Simulation summary

formula  space group  case  theory  calculated Eg [eV]  experimental value
LiAgB2Si2  P-3m1  on the lattice of LiCuB2Si2  LDA (VWN)  0.00  -
Hg4P4PbSi  Amm2  -  r2SCAN meta-GGA  0.00  -
S4SnV  -  two-dimensional structure, under an in-plane biaxial strain of -2%  DFT (PBEsol)  0.00  -
InAlN2  P3m1  -  DFT (PBEsol)  0.95  Al0.5In0.5N (alloy, wurtzite, P63mc): optical gap = 2.56 eV (film, sputtered on sapphire, degenerate n-type 10^20-10^21 cm-3, Burstein-Moss shifted)
rock-salt BaS  Fm-3m  at 3 GPa  HSE06 hybrid DFT  3.07  BaS (rock salt, Fm-3m) at ambient pressure: band gap = 3.8 eV (indirect)
gamma-O2Te  -  -  TPSS  3.00  O2Te (amorphous): optical gap = 3.79 eV (bulk glass)
ZrSiC2  P63mc  -  HSE06@PBE  1.60  -
tetragonal O3PbTi  P4mm  -  DFT-LDA  1.67  -